HSE06 on r2SCAN geometries run on InGaZnO4 in a low-density amorphous state at 5.24 g/cm³, O atom (neighbours Ga at 1.84 Å (which has 4 O), Zn at 2.05 Å (5 O), In at 2.07 Å (3 O); 3.35 Å from the defect) at an O vacancy with one H 2.5 Å away (charge 0; as H on metal; the missing O was bonded to 1 In, 1 Ga and 1 Zn; the metals nearest to the vacant site are In at 2.0 Å, Zn at 2.2 Å, In at 2.6 Å, Ga at 3.1 Å and Zn at 3.1 Å) (remark: not checked against measurements; a learned potential made the glass; this form is never the stable one in HSE06) finished: isotropic ¹⁷O hyperfine coupling = -36.6 MHz, principal ¹⁷O hyperfine value (smallest in size) = -27.5 MHz, principal ¹⁷O hyperfine value (middle in size) = -27.8 MHz, principal ¹⁷O hyperfine value (largest in size) = -54.4 MHz
HSE06 on r2SCAN geometries run on amorphous Ga-Zn oxide (Ga:Zn = 1:2), O atom (neighbours Ga at 1.83 Å (which has 4 O), Zn at 1.90 Å (3 O), Zn at 2.00 Å (5 O); 2.53 Å from the defect) at an O vacancy (charge +1; the missing O was bonded to 2 Ga and 1 Zn; nearest metals Zn at 1.4 Å, Ga at 2.1 Å, Ga at 2.5 Å, Ga at 2.7 Å and Ga at 3.3 Å) (remark: not checked against measurements; a learned potential made the glass; this form is never the stable one in HSE06) finished: isotropic ¹⁷O hyperfine coupling = -68.0 MHz, principal ¹⁷O hyperfine value (smallest in size) = -56.7 MHz, principal ¹⁷O hyperfine value (middle in size) = -57.2 MHz, principal ¹⁷O hyperfine value (largest in size) = -90.0 MHz
LAK on r2SCAN geometries run on non-crystalline In–Ga–Zn oxide with [In]:[Ga]:[Zn] = 1:4:1, O atom (neighbours Ga at 1.91 Å (which has 5 O), Ga at 1.98 Å (4 O), Ga at 1.99 Å (6 O), Zn at 2.31 Å (5 O); 2.92 Å from the defect) at an O vacancy holding one H (charge 0; as H on metal; the missing O was bonded to 2 Ga; nearest metals Ga at 1.7 Å, Ga at 2.1 Å, Ga at 2.7 Å, Zn at 2.8 Å and Zn at 3.1 Å) (remark: not checked against measurements; a learned potential made the glass; it may ionize in a larger cell; this form is never the stable one in HSE06) finished: isotropic ¹⁷O hyperfine coupling = -52.3 MHz, principal ¹⁷O hyperfine value (smallest in size) = -42.0 MHz, principal ¹⁷O hyperfine value (middle in size) = -42.1 MHz, principal ¹⁷O hyperfine value (largest in size) = -72.8 MHz
r²SCAN run on gallium zinc oxide (amorphous, 5 Ga per 1 Zn), O atom (neighbours Ga at 1.81 Å (which has 4 O), Zn at 1.90 Å (4 O), Zn at 1.97 Å (5 O); 2.46 Å from the defect) at an O vacancy with two H 3.8 and 4.0 Å away (charge +1; as unbonded H and H on metal; the missing O was bonded to 3 Ga; the metals nearest to the vacant site are Ga at 1.7 Å, Ga at 2.1 Å, Ga at 2.5 Å, Ga at 3.0 Å and Ga at 3.4 Å) (remark: a learned potential made the glass; this form is never the stable one in HSE06) finished: isotropic ¹⁷O hyperfine coupling = -20.7 MHz, principal ¹⁷O hyperfine value (smallest in size) = -10.0 MHz, principal ¹⁷O hyperfine value (middle in size) = -10.1 MHz, principal ¹⁷O hyperfine value (largest in size) = -42.1 MHz